When gaseous SeH(vinyl)⁺ (doublet, cation of: hydrido(vinyl)selenium) is calculated with ωB97X-D3(BJ), the Hirshfeld charge on the Se atom is 0.50 e, the Hirshfeld charge on the lone H on the central Se is 0.12 e, the Hirshfeld charge on the vinyl ligand is 0.38 e, the Hirshfeld spin population on the Se atom is 0.59, the Hirshfeld spin population on the lone H on the central Se is 0.01 and the Hirshfeld spin population on the vinyl ligand is 0.39. We ran ωB97X-D3(BJ) on gaseous SeI (name: selenium monoiodide) and found that its Hirshfeld charge on the Se atom is -0.03 e, its Hirshfeld charge on the I atom is 0.03 e, its Hirshfeld spin population on the Se atom is 0.82 and its Hirshfeld spin population on the I atom is 0.18. We ran ωB97X-D3(BJ) on gaseous Se(vinyl)2 (name: divinylselenium) and found that its Hirshfeld charge on the Se atom is 0.08 e, its least positive Hirshfeld charge on one vinyl ligand is -0.05 e and its most positive Hirshfeld charge on one vinyl ligand is -0.03 e. We ran ωB97X-D3(BJ) on gaseous Se(SiH3)2 (name: bis(silyl)selenium) and found that its Hirshfeld charge on the Se atom is -0.15 e and its Hirshfeld charge on each silyl ligand is 0.07 e. When gaseous SeEtCl⁺ (doublet, cation of: chloro(ethyl)selenium) is calculated with ωB97X-D3(BJ), the Hirshfeld charge on the Se atom is 0.58 e, the Hirshfeld charge on the ethyl ligand is 0.26 e, the Hirshfeld charge on the Cl atom is 0.17 e, the Hirshfeld spin population on the Se atom is 0.74, the Hirshfeld spin population on the ethyl ligand is 0.07 and the Hirshfeld spin population on the Cl atom is 0.19. When gaseous SeCl(NMe2) (name: chloro(dimethylamido)selenium) is calculated with ωB97X-D3(BJ), the Hirshfeld charge on the Se atom is 0.17 e, the Hirshfeld charge on the Cl atom is -0.17 e and the Hirshfeld charge on the dimethylamido ligand is -0.01 e. We ran ωB97X-D3(BJ) on gaseous SeMe (name: methylselenium) and found that its Hirshfeld charge on the Se atom is -0.02 e, its Hirshfeld charge on the methyl ligand is 0.02 e, its Hirshfeld spin population on the Se atom is 0.93 and its Hirshfeld spin population on the methyl ligand is 0.07. When gaseous SeBr3 (name: selenium tribromide) is calculated with ωB97X-D3(BJ), the Hirshfeld charge on the Se atom is 0.27 e, the least positive Hirshfeld charge on one Br atom is -0.14 e, the most positive Hirshfeld charge on one Br atom is 0.00 e, the Hirshfeld spin population on the Se atom is 0.39, the lowest Hirshfeld spin population on one Br atom is 0.04 and the highest Hirshfeld spin population on one Br atom is 0.29. We ran ωB97X-D3(BJ) on gaseous SeO(OH)2⁺ (doublet, cation of: dihydroxooxoselenium) and found that its Hirshfeld charge on the Se atom is 0.83 e, its Hirshfeld charge on the lone O on the central Se is -0.01 e, its least positive Hirshfeld charge on one hydroxo ligand is 0.08 e, its most positive Hirshfeld charge on one hydroxo ligand is 0.10 e, its Hirshfeld spin population on the Se atom is 0.07 and its Hirshfeld spin population on the lone O on the central Se is 0.87. We ran ωB97X-D3(BJ) on gaseous Se(SH)⁺ (triplet, cation of: (sulfanyl)selenium) (remark: a ground state's spin is unsure) and found that its Hirshfeld charge on the Se atom is 0.57 e, its Hirshfeld charge on the sulfanyl ligand is 0.43 e, its Hirshfeld spin population on the Se atom is 1.50 and its Hirshfeld spin population on the sulfanyl ligand is 0.51. When gaseous SeF⁻ (singlet, anion of: selenium monofluoride) is calculated with ωB97X-D3(BJ), the Hirshfeld charge on the Se atom is -0.68 e and the Hirshfeld charge on the F atom is -0.32 e. We ran ωB97X-D3(BJ) on gaseous SeI3⁻ (singlet, anion of: selenium triiodide) and found that its Hirshfeld charge on the Se atom is -0.01 e, its least positive Hirshfeld charge on one I atom is -0.44 e and its most positive Hirshfeld charge on one I atom is -0.11 e. We ran ωB97X-D3(BJ) on gaseous Se(CF3)⁻ (singlet, anion of: (trifluoromethyl)selenium) and found that its Hirshfeld charge on the Se atom is -0.62 e and its Hirshfeld charge on the trifluoromethyl ligand is -0.38 e. When gaseous SeO2F (name: fluorodioxoselenium) is calculated with ωB97X-D3(BJ), the Hirshfeld charge on the Se atom is 0.68 e, the Hirshfeld charge on each O atom is -0.27 e, the Hirshfeld charge on the F atom is -0.14 e, the Hirshfeld spin population on the Se atom is 0.28, the Hirshfeld spin population on each O atom is 0.33 and the Hirshfeld spin population on the F atom is 0.07. When gaseous Se(iPr)2⁺ (doublet, cation of: diisopropylselenium) is calculated with ωB97X-D3(BJ), the Hirshfeld charge on the Se atom is 0.49 e, the Hirshfeld charge on each isopropyl ligand is 0.26 e, the Hirshfeld spin population on the Se atom is 0.85 and the Hirshfeld spin population on each isopropyl ligand is 0.07. When gaseous SeMe(vinyl) (name: methyl(vinyl)selenium) is calculated with ωB97X-D3(BJ), the Hirshfeld charge on the Se atom is 0.05 e, the Hirshfeld charge on the methyl ligand is 0.02 e and the Hirshfeld charge on the vinyl ligand is -0.07 e. When gaseous SeEtF⁻ (doublet, anion of: ethylfluoroselenium) is calculated with ωB97X-D3(BJ), the Hirshfeld charge on the Se atom is -0.27 e, the Hirshfeld charge on the ethyl ligand is -0.21 e, the Hirshfeld charge on the F atom is -0.52 e, the Hirshfeld spin population on the Se atom is 0.72, the Hirshfeld spin population on the ethyl ligand is 0.05 and the Hirshfeld spin population on the F atom is 0.23. When gaseous SeH(CF3)⁺ (doublet, cation of: hydrido(trifluoromethyl)selenium) is calculated with ωB97X-D3(BJ), the Hirshfeld charge on the Se atom is 0.62 e, the Hirshfeld charge on the H atom is 0.14 e, the Hirshfeld charge on the trifluoromethyl ligand is 0.24 e, the Hirshfeld spin population on the Se atom is 0.95, the Hirshfeld spin population on the H atom is 0.02 and the Hirshfeld spin population on the trifluoromethyl ligand is 0.03. When gaseous SeCl(OMe)⁻ (doublet, anion of: chloro(methoxo)selenium) is calculated with ωB97X-D3(BJ), the Hirshfeld charge on the Se atom is -0.07 e, the Hirshfeld charge on the Cl atom is -0.62 e, the Hirshfeld charge on the methoxo ligand is -0.30 e, the Hirshfeld spin population on the Se atom is 0.77, the Hirshfeld spin population on the Cl atom is 0.08 and the Hirshfeld spin population on the methoxo ligand is 0.15. We ran ωB97X-D3(BJ) on gaseous SeH(SMe) (name: hydrido(methanethiolato)selenium) and found that its Hirshfeld charge on the Se atom is -0.02 e, its Hirshfeld charge on the lone H on the central Se is 0.04 e and its Hirshfeld charge on the methanethiolato ligand is -0.02 e. We ran ωB97X-D3(BJ) on gaseous Se(NH2)2⁺ (doublet, cation of: diamidoselenium) and found that its Hirshfeld charge on the Se atom is 0.58 e, its least positive Hirshfeld charge on one amido ligand is 0.14 e, its most positive Hirshfeld charge on one amido ligand is 0.28 e, its Hirshfeld spin population on the Se atom is 0.57, its lowest Hirshfeld spin population on one amido ligand is 0.04 and its highest Hirshfeld spin population on one amido ligand is 0.39. We ran ωB97X-D3(BJ) on gaseous Se(NMe2)⁻ (singlet, anion of: (dimethylamido)selenium) and found that its Hirshfeld charge on the Se atom is -0.59 e and its Hirshfeld charge on the dimethylamido ligand is -0.41 e. When gaseous Se(NH2)(OiPr) (name: amido(isopropoxo)selenium) is calculated with ωB97X-D3(BJ), the Hirshfeld charge on the Se atom is 0.17 e, the Hirshfeld charge on the amido ligand is -0.03 e and the Hirshfeld charge on the isopropoxo ligand is -0.14 e. When gaseous SeCl4 (name: selenium tetrachloride) is calculated with ωB97X-D3(BJ), the Hirshfeld charge on the Se atom is 0.49 e, the least positive Hirshfeld charge on one Cl atom is -0.25 e and the most positive Hirshfeld charge on one Cl atom is 0.00 e. We ran ωB97X-D3(BJ) on gaseous SeMe⁻ (singlet, anion of: methylselenium) and found that its Hirshfeld charge on the Se atom is -0.76 e and its Hirshfeld charge on the methyl ligand is -0.24 e. When gaseous SeCl(NH2)⁻ (doublet, in loosely held pieces, anion of: amidochloroselenium) is calculated with ωB97X-D3(BJ), the Hirshfeld charge on the Se atom is -0.20 e, the Hirshfeld charge on the Cl atom is -0.79 e, the Hirshfeld spin population on the Se atom is 0.65 and the Hirshfeld spin population on the Cl atom is 0.00. We ran ωB97X-D3(BJ) on gaseous SeMe(NCO)⁻ (doublet, anion of: (isocyanato)(methyl)selenium) and found that its Hirshfeld charge on the Se atom is -0.17 e, its Hirshfeld charge on the methyl ligand is -0.09 e, its Hirshfeld charge on the isocyanato ligand is -0.74 e, its Hirshfeld spin population on the Se atom is 0.74, its Hirshfeld spin population on the methyl ligand is 0.05 and its Hirshfeld spin population on the isocyanato ligand is 0.21. We ran ωB97X-D3(BJ) on gaseous Se(CF3)2 (name: bis(trifluoromethyl)selenium) and found that its Hirshfeld charge on the Se atom is 0.07 e and its Hirshfeld charge on each trifluoromethyl ligand is -0.03 e.